Computed values

rev-vdW-DF2//r²SCAN+rVV10 predicts that the reaction MoCl5 → MoCl5* (between the inhibitors) at a full inhibitor layer of 1-octanethiol (bound by OctSH → C8H17S* + ½ H2; 6.1 per nm²), less one molecule per cell, on bare tungsten(110) (1.48 nm² cell) (remark: not checked against measurements; the inhibitors move aside, over an unknown barrier) has a reaction energy to the adsorbed products, relative to the separated reactants of -3.61 eV. transition-state theory on optB88-vdW//r²SCAN+rVV10 gives dicarbonyl(cyclopentadienyl)(ethyl)ruthenium adsorbed on a full inhibitor layer of bis(dimethylamino)dimethylsilane (bound by SiMe2(NMe2)2 → SiC4H12N* + C2H6N*; 1.1 per nm²) on clean TiN(100) (1.78 nm² cell, gas at 10 Pa) (remark: not checked against measurements; its electronic state is in doubt; with estimated vibrations) a log10(equilibrium coverage) of the molecularly adsorbed species at 250 °C, as a fraction of sites and with reactions neglected of -5.4. optB88-vdW//r²SCAN+rVV10 gives the reaction HfCp(NMe2)3 → C11H22HfN3* + H* (by C-H scission, on the surface's metal atoms; HfCp(NMe2)3 = (cyclopentadienyl)tris(dimethylamido)hafnium) on O-precovered Ru(0001) (θ = 0.25 ML, hcp hollows, 2×2 structure) (1.01 nm² cell) (remark: not checked against measurements) an energy of the adsorbed products relative to the separated reactants, with surface annealing of -1.97 eV. transition-state theory on r²SCAN+rVV10 gives the reaction C5H7N2* + H2 → IMe + H* at a full inhibitor layer of 1,3-dimethylimidazol-2-ylidene (bound by IMe → C5H7N2* + ½ H2; 3.4 per nm²) on bare Cu(111) (1.48 nm² cell, gas at 10 Pa) (remark: this method missed its lab check on layers' densities and losses) an Arrhenius activation energy for product desorption into the gas phase at 250 °C of 1.26 eV, a log₁₀ of the Arrhenius prefactor for desorption of the gaseous reaction product, in s⁻¹, at 250 °C of 18.2 and a common logarithm of k_des in s⁻¹ for the volatile product at 250 °C of 6.1. transition-state theory on r²SCAN+rVV10 predicts that the reaction Ru(dmbd)(CO)3 → Ru(dmbd)(CO)2* + CO (Ru(dmbd)(CO)3 = tricarbonyl(2,3-dimethylbutadiene)ruthenium) on amorphous HfO₂ surface with 6.7 F atoms per nm² (1.19 nm² cell, gas at 10 Pa) (remark: this method missed its lab check on sticking probabilities; one patch of a glass that a learned potential made; the slab has a lower form) has an Arrhenius activation energy at 250 °C, relative to the adsorbed state of 1.30 eV, a lg(A/s⁻¹) for the forward reaction of the adsorbed reactant, T = 250 °C of 13.2, a log10 of the rate constant from the adsorbed state in s⁻¹ at 250 °C of 0.7, a log10 of the reverse rate constant in s⁻¹ at 250 °C of 9.7 and a decadic logarithm of the reaction probability per incident molecule at 250 °C of -7.5. transition-state theory on r²SCAN+rVV10 predicts that the reaction N-H* + Hf(MeCp)2Me(OMe) → N-Hf(MeCp)2Me* + MeOH (Hf(MeCp)2Me(OMe) = methoxo(methyl)bis(methylcyclopentadienyl)hafnium) on (2×1)-reconstructed Si(100) with each dimer capped by one NH₂ and one H (NH₂ groups all on the same side of the row) (1.18 nm² cell, gas at 10 Pa) (remark: this method missed its lab check on sticking probabilities; a lower path may exist; crowded by its periodic images; with estimated vibrations) has a lg(A/s⁻¹) for the forward reaction of the adsorbed reactant, T = 250 °C of 11.4 and a log10 of the rate constant from the adsorbed state in s⁻¹ at 250 °C of 1.1. transition-state theory on rev-vdW-DF2//r²SCAN+rVV10 predicts that the reaction [C2H3O2]* + MoO2Cl2 → Cl* + [C2H3O2]MoO2Cl* at a full inhibitor layer of acetic acid (bound by AcOH → C2H3O2* + ½ H2; 5.2 per nm²) on clean distorted cubic-phase TaN(100) (1.54 nm² cell, gas at 10 Pa) (remark: not checked against measurements; an unconfirmed saddle; the adsorbed precursor is ionized, so this holds only at about one per cell; the ideal slab's distortion is peculiar to this cell; with estimated vibrations) has an Arrhenius activation energy at 400 °C, relative to the adsorbed state of 1.35 eV, a log10 of the rate constant from the adsorbed state in s⁻¹ at 400 °C of 0.6 and a log10 of the forward rate per site in s⁻¹ at 400 °C, ignoring the reverse reaction of -6.4. HSE06-D3(BJ)//r²SCAN+rVV10 gives the reaction WCl4* + H2 → WHCl3* + HCl on amorphous SiO₂ with an OH density of 4.1 per nm², holding the product of O-H* + WCl₅ → O-WCl₄* + HCl (1.45 nm² cell) (remark: not checked against measurements; one patch of a glass that a learned potential made; the precursor's own reaction is doubtful; the slab has a lower form) a reaction energy to the adsorbed products, relative to the separated reactants of 0.72 eV, a net reaction energy with reactants and products at infinite separation of 1.12 eV and an energy required to desorb the gaseous product of 0.40 eV. transition-state theory on HSE06-D3(BJ)//r²SCAN+rVV10 predicts that the reaction O-H* + MoO2(acac)2 → O-MoO2(acac)* + Hacac (MoO2(acac)2 = bis(acetylacetonato)dioxomolybdenum) at a full inhibitor layer of bis(dimethylamino)dimethylsilane (bound by SiMe2(NMe2)2 + H* → SiC4H12N* + C2H7N; 1.8 per nm²) on a-Al₂O₃ (7.2 OH/nm²) (1.11 nm² cell, gas at 10 Pa) (remark: not checked against measurements; a higher saddle may lie on the way; an unconfirmed saddle; one patch of a glass that a learned potential made; the slab has a lower form; with estimated vibrations) has a log10 of the reverse rate constant in s⁻¹ at 250 °C of -2.7 and a decadic logarithm of the reaction probability per incident molecule at 250 °C of -9.3. transition-state theory on optB88-vdW//r²SCAN+rVV10 gives the reaction O-H* + Ru(EtCp)2 → O-Ru(EtCp)* + EtCpH (Ru(EtCp)2 = bis(ethylcyclopentadienyl)ruthenium) on Si0.5Ge0.5(100), with OH on each dimer's Si and H on its Ge, on alternate sides of the row (1.22 nm² cell, gas at 10 Pa) (remark: r2SCAN+rVV10 missed its lab check on sticking probabilities; an upper limit; one random arrangement of the alloy) a log10(r_net / s⁻¹) per site at 150 °C, competing reactions neglected of -11.1, a log10(r_net / s⁻¹) per site at 250 °C, competing reactions neglected of -9.3, a log10(r_net / s⁻¹) per site at 350 °C, competing reactions neglected of -8.1 and a log10(r_net / s⁻¹) per site at 450 °C, competing reactions neglected of -7.2. transition-state theory on r²SCAN+rVV10 gives the reaction O-H* + HfCl4 → O-HfCl3* + HCl at a full inhibitor layer of acetic acid (bound by AcOH + OH* → C2H3O2* + H2O; 4.5 per nm²), less one molecule per cell, on hydroxylated m-ZrO₂(1̄11), bridging OH coverage 4.5 nm⁻² (1.33 nm² cell, gas at 10 Pa) (remark: not checked against measurements; with estimated vibrations) an Arrhenius activation energy at 250 °C, relative to the adsorbed state of 0.70 eV, a lg(A/s⁻¹) for the forward reaction of the adsorbed reactant, T = 250 °C of 13.1, a log10 of the rate constant from the adsorbed state in s⁻¹ at 250 °C of 6.3, a log10 of the reverse rate constant in s⁻¹ at 250 °C of 10.8, an Arrhenius activation energy for product desorption into the gas phase at 250 °C of 0.64 eV and a log₁₀ of the Arrhenius prefactor for desorption of the gaseous reaction product, in s⁻¹, at 250 °C of 15.2.